Calculated properties

[r²SCAN+rVV10] C2 N2 S3 Zr1 (#12): ΔE vs. competing phases = 343 meV/atom
[the Wannier-Mott model (on r²SCAN's masses and permittivity)] calcium orthostannate (Ca2SnO4) (#55): Wannier-Mott exciton binding energy = 0.323 eV, Wannier-Mott exciton radius = 6.1 Å